Computed values

* rhombohedral Li2TlSbF6 (R3): HSE06 calculated band-gap energy 5.04 eV
* Ta3Cl7 (Cmce): r2SCAN calculated band-gap energy 1.39 eV
* orthorhombic CsNaAu2S2 (Cmme): HSE06 calculated band-gap energy 2.87 eV
* trigonal Cs3Sb2F9 (P-3m1): HSE06 calculated band-gap energy 3.94 eV
* hexagonal CsMgBr3 (P63/mmc): HSE06 calculated band-gap energy 5.47 eV
* tetragonal Li2BaTiO4 (I-42m): HSE06 calculated band-gap energy 6.12 eV
* Rb2CuRhBr6 (Fm-3m): HSEsol calculated band-gap energy 1.10 eV
* tetragonal AgAuF6 (I41/acd): r²SCAN+rVV10 calculated band-gap energy 0.95 eV
* monoclinic Sr2Pt2InH (Cc), spin polarization neglected: r2SCAN calculated band-gap energy 0.00 eV
* cubic AlP2 (Pa-3): r2SCAN calculated band-gap energy 0.00 eV
* trigonal AgBiSe2 (P-3m1): HSE06 calculated band-gap energy 0.83 eV
* rhombohedral AlSbO3 (R-3): HSE06 calculated band-gap energy 3.90 eV
* triclinic CsGaSn2S6 (P1): HSE06 calculated band-gap energy 3.12 eV
* tetragonal La3SbO4Cl4 (P4mm): r²SCAN+D3 calculated band-gap energy 3.35 eV
* cubic NdO2 (Pa-3): PBE (remark: 4f levels left out) calculated band-gap energy 0.59 eV
* monoclinic BiHf2O3F5 (Cm): HSE06 calculated band-gap energy 4.39 eV
* cubic Rb2SCl6 (Fm-3m): HSE06 calculated band-gap energy 2.73 eV
* HfSeS (R3m): HSE06 calculated band-gap energy 1.45 eV
* MnWCl5 (C2221): r²SCAN+U+rVV10 calculated band-gap energy 3.41 eV
* Li2CuMn3O8 (C2/m): PBE calculated band-gap energy 0.31 eV
* hexagonal NaBeAs (P63/mmc): HSE06 calculated band-gap energy 1.98 eV
* orthorhombic AgHgSI (Pmc21): r²SCAN+rVV10 calculated band-gap energy 1.75 eV
* rhombohedral In4SnTeSe4 (R3m): HSE06 calculated band-gap energy 0.72 eV
* Sr2ZrCl8 (P-1): r²SCAN+rVV10 calculated band-gap energy 3.60 eV